Computed values

SevenNet-0 (machine-learned potential) run on Cu6O8Si in F-43m finished: elastic modulus C11 = -1.68 GPa, elastic modulus C12 = 33.01 GPa, elastic modulus C44 = -5.76 GPa
DFT (r2SCAN) run on Al3CoNi2 in P4/mmm, at the lattice parameters of CoNi2Ga3 (remark: doubtful: two programs disagree under PBEsol) finished: elastic modulus C11 = 277.0 GPa, elastic modulus C33 = 214.6 GPa, Poisson's ratio from the Hill-averaged bulk and shear moduli = 0.262, longitudinal wave speed cL in a polycrystal = 7.005 km s⁻¹
PET-OMat-S (machine-learned potential) run on CuSn2V in P4/mmm (remark: not the ground state) finished: elastic modulus C11 = 113.6 GPa, elastic modulus C12 = 64.94 GPa, elastic modulus C13 = 71.47 GPa, elastic modulus C33 = 127.2 GPa, elastic modulus C44 = 26.75 GPa
PET-OMat-S (machine-learned potential) run on Ge3Sc in P6_3/mmc finished: elastic modulus C11 = 125.9 GPa, elastic modulus C12 = 67.13 GPa, elastic modulus C13 = 41.92 GPa, elastic modulus C33 = 80.97 GPa, elastic modulus C44 = -0.24 GPa